Formula  Symmetry  System  Method  Remark  Isotropic ²⁹Si hyperfine coupling a [MHz]  Axial ²⁹Si hyperfine coupling b (A∥ = a + 2b) [MHz]
diamond cubic Si  Fd-3m  Ga on Si's site next to interstitial Co, charge 0, spin 1, about C3v symmetry, nucleus: Si with 3 Si at 2.35 to 2.36 Å, 1 Ga at 2.45 Å and 1 Co at 2.72 Å, 2.72 Å from the atom with the most spin, mean of 3 alike  DD-PBE0 on HSE06 geometries  the isotropic part lacks core polarization  -17.7  -1.64